Simulation summary

crystal & symmetry & functional & d_eff (1064 nm, best phase-matching direction) [pm/V] \\
\hline
PrHfSbO6 & P312, trigonal & Miller's rule for second-harmonic generation (r²SCAN's χ⁽²⁾, scaled to HSE06's gap) & 0.51 \\